Formula, Symmetry, Case, Functional, Remark, Result
alpha-quartz SiO₂, No. 154, -, PBE+D3(BJ), doubtful: it includes the strain energy of another functional's geometry, energy relative to the I-4m2 structure -91.79 meV/atom
TiHf₂N₃, No. 71, +1.6% biaxial strain parallel to (001), PBE, -, lattice constant a 3.208 Å; lattice constant b 4.525 Å; lattice constant c 9.352 Å; density 10.93 g/cm³; mean distance to the nearest neighbour 2.228 Å; shortest distance from Hf to its first shell of neighbours 2.225 Å